Simulation summary

1. LiAgTaNbO6 (C2): SevenNet-0 (machine-learned potential) (remark: doubtful: the cell and its end members may not have kept one structure) ΔH_mix relative to Li2TaNbO6 (C2) and Ag2TaNbO6 (C2) 24.70 meV per atom